DFT results

Crystal  Symmetry  Method  v_L (polycrystal) [km s⁻¹]  Polycrystalline transverse sound velocity [km s⁻¹]  θ_D from the elastic constants C_ij [K]
NiMn(BO3)2  R-3  r2SCAN+U, from the elastic constants  8.58  4.94  783
Li3Ag5Si4P8  P2  r2SCAN, from the elastic constants  5.47  2.92  366
NaLa2AuO6  P2_1/c  r2SCAN, from the elastic constants  4.97  2.65  367
BaFe2O4  P2_1  r2SCAN+U, from the elastic constants  4.85  2.48  326
KNaLiP7  Pbca  r2SCAN, from the elastic constants  2.87  1.58  162
CuPdO2  Pmna  r2SCAN+U, from the elastic constants  5.62  2.39  338
Tl5V3O12  C2/c  r2SCAN+U, from the elastic constants  3.75  1.92  254
CrIr2V3O12  Imm2  r2SCAN+U, from the elastic constants  5.54  3.03  436